We ran r²SCAN on HSE06 geometries on Vac_O in tetragonal HfSiO4 (space group #141) (charge +1, spin 1/2, about Cs symmetry, nucleus: O with 1 Si at 1.66 Å and 2 Hf at 2.14 to 2.26 Å, 3.88 Å from the atom with the most spin) (remark: this charge is never the stable one; in a test radical the isotropic part was over 25% off the all-electron value) and found that its isotropic hyperfine interaction with the oxygen-17 nucleus is -10.2 MHz and its ¹⁷O dipolar hyperfine coupling T (A∥ = a_iso + 2T) is -1.83 MHz.
We ran B2GP-PLYP-D3(BJ)//ωB97X-D3(BJ) on the gas-phase dissociative ionization e⁻ + Ni(MeCp)H → NiH + MeCp⁺ + 2 e⁻ (remark: not checked against measurements; spin-contaminated; a ground state's spin is unsure) and found that its thermochemical threshold at 0 K is 10.95 eV.
When SiF3I* → SiF3* + I* on the Si-terminated CoSi2(111) surface is calculated with rev-vdW-DF2 (remark: this method missed its lab check), the energy barrier for the surface reaction from the adsorbed initial state is 0.44 eV and the Ea,app (from the gas-phase reactant) is 0.12 eV.
When a ferroelectric Pca2_1 Hf0.5Zr0.5O2(001) film sandwiched between W(110) electrodes under short-circuit conditions (8 cation planes thick, ordered alloy, bcc W strained to fit the film, abrupt single-domain model, polarization counted from cubic fluorite, with 1/2 O removed and 1/2 F added for each outermost cation at its top interface, polarized away from the top interface, at the interface that the polarization points away from) is calculated with r²SCAN+rVV10 (remark: not checked against measurements), the largest outward offset of the film's O from its terminal cation layer is 1.31 angstrom.